ZnPbF6 (R-3), (10-10) face, 7.6 Å thick film | PET-MAD-S 1.6 (machine-learned potential) | surface energy 0.72 J/m²
scheelite-type CaMoO4, Te(Ca), 1/8 substitution | DFT-r2SCAN | lattice constant a 5.226 Å | lattice constant c 11.35 Å | mean distance from the doped site to its 8 nearest neighbours 2.447 Å | change in volume per atom -0.363 %